amorphous InGaZnO4, O atom (bonded to 1 In, 1 Ga and 1 Zn; 2.74 Å from the defect) at interstitial H (charge -1; as H on metal; nearest metals Zn at 1.6 Å, Zn at 1.7 Å, Zn at 3.0 Å, Ga at 3.1 Å and Zn at 3.2 Å) by r²SCAN (remark: such values missed their lab check; a learned potential made the glass; usually not the lowest form at this charge) => quadrupole coupling C_Q of ¹⁷O 4.44 MHz, field-gradient asymmetry η 0.64